According to rev-vdW-DF2//r²SCAN+rVV10, O2 adsorbed on α-cristobalite SiO2(101) with 4.9 single silanols per nm² (coverage 0.61 per nm², intact) (remark: the same calculation in r2SCAN+rVV10 missed its lab check) has an adsorption energy (negative if bound) of -0.12 eV.

According to r²SCAN, a Co-on-Ga substitution in ZnInGaO4 in R3m, No. 160 (remark: this charge state isn't settled) has a Bader charge of the Co atom (defect charge 0) of 1.55 e.